When an In atom (bonded to 5 O; 3.85 Å from the defect) at an O vacancy holding one H (charge +1; as H on metal; the missing O was bonded to 2 Ga and 1 Zn; nearest metals Ga at 1.8 Å, Ga at 2.1 Å, Zn at 2.7 Å, In at 3.6 Å and In at 3.9 Å) in amorphous InGaZnO4 of low density (5.24 g/cm³) is calculated with r2SCAN meta-GGA (remark: such values missed their lab check, which had only other elements; a learned potential made the glass), the ¹¹⁵In quadrupole coupling C_Q (eQV_zz/h) is -212 MHz and the ηQ is 0.48.